When SnPb5Si2 (P3m1) is calculated with LDA+SOC, the density of electronic states g(E) within roughly 0.2 eV on either side of the Fermi level is 0.263 states/eV per atom.